{"formula": "post-reaction complex of the ligand exchange RhCl(CO)2 + In(CH3)3 → Rh(CH3)(CO)2 + In(CH3)2Cl in the gas phase", "case": "S = 0", "xc": "ωB97X-D3(BJ)", "Rh-Cl internuclear distance for the bond broken in going from reactants to products [angstrom]": 2.42, "Mayer bond index of the Rh-Cl bond that the reaction cleaves": 0.66, "In-C internuclear distance for the bond broken in going from reactants to products [angstrom]": 3.18, "Mayer bond index of the In-C bond that the reaction cleaves": 0.04, "separation of the rhodium and carbon atoms between which the reaction forms a bond [angstrom]": 2.07, "Rh-C Mayer bond order (bond formed by the reaction)": 0.91}